Q: What does RPBE on rescaled r2SCAN geometries give for a free-standing 1.84 nm thick (010) film of NiSi (Pnma) (11 atomic layers, with 3.5 O atoms/nm² adsorbed in an ordered layer on the top face) (remark: not checked against measurements)?
A: The surface binding energy per adsorbed O atom with respect to ½ O2 (negative if favourable, not ZPE-corrected) is -3.26 eV.

Task: estimate the ωB97M-V//ωB97X-D3(BJ) result for the gas-phase dissociative ionization e⁻ + CuMe2 → CuMe + CH3⁺ + 2 e⁻ (remark: not checked against measurements; the double hybrid and the other functionals disagree).
Answer: thermochemical reaction threshold ΔE(0 K) 10.94 eV

Q: What does transition-state theory on HSE06-D3(BJ)//r2SCAN+rVV10 give for the reaction OH* + benzotriazole → C6H4N3* + H2O on amorphous Al2O3 surface bearing 7.2 OH groups per nm² (lateral cell area 1.11 nm², under 10 Pa of gas) (remark: not checked against measurements; one patch of a glass that a learned potential made; other bonds change too; the slab has a lower form)?
A: The Arrhenius activation energy for desorption of the gaseous product at 250 °C is 0.62 eV and the log10 k in s⁻¹ for the product desorption step at 250 °C is 11.3.

Task: estimate the r2SCAN+rVV10//rev-vdW-DF2 result for the CCCHCHCCC* fragmentation step giving CCHCHCC* + C2* on an Ru(0001) slab (remark: not checked against measurements).
Answer: energy of reaction with all species adsorbed separately -0.19 eV

Q: What does r2SCAN meta-GGA give for the nearest metal to an H on metal at interstitial H (charge -1) in amorphous In-Ga-Zn oxide (In:Ga:Zn = 2:1:1) (remark: such values missed their lab check; a learned potential made the glass; some sites include a lasting rearrangement of the glass; most sites probably have a lower form)?
A: The upper end of the range of unsigned ⁷¹Ga quadrupole couplings C_Q at 7 such gallium sites is 28.9 MHz, the 1σ spread in the absolute ⁷¹Ga quadrupole coupling constant C_Q across 7 sites where the atom is Ga is 9.6 MHz, the size of the quadrupole coupling C_Q of ⁷¹Ga (mean over the 3 sites where it's bonded to 3 O and 1 H) is 23.6 MHz and the size of the quadrupole coupling C_Q of ⁷¹Ga (mean over the 4 sites where it's bonded to 4 O and 1 H) is 10.5 MHz.

Q: What does r2SCAN meta-GGA give for S-substituted GaN (P63mc, N-site dopant fraction 2.78%, dopant concentration 1.2×10²¹ cm⁻³) (periodic dopants in the neutral charge state, lattice vectors of the r2SCAN-relaxed undoped host, spin-orbit effects omitted) (remark: the same calculation in HSE06 missed its lab check)?
A: The calculated band gap change of the undoped host at the same electron concentration in a jellium background is -0.023 eV, the blue shift of the absorption edge of the undoped host at the same electron concentration in jellium is 1.509 eV, the electron optical effective mass (undoped host, same electron concentration, jellium background) is 0.462 mₑ and the unscreened Drude plasma energy with the dopants replaced by jellium at the same free-electron density is 1.91 eV.

Task: estimate the DD-r2SCAN result for a substitutional Sn dopant in diamond (carbon) (lowest formation energy configuration for each q).
Answer: isotropic elastic dipole in charge state 0 (positive for lattice expansion) 49.1 eV

Task: estimate the PBEsol at r2SCAN's lattice result for Sn on Si's site next to interstitial C in diamond cubic Si (Fd-3m) (charge +1, Cs symmetry, local vibrational mode: the highest of 2).
Answer: harmonic frequency calculated in the 64-atom host supercell with one k-point 992 1/cm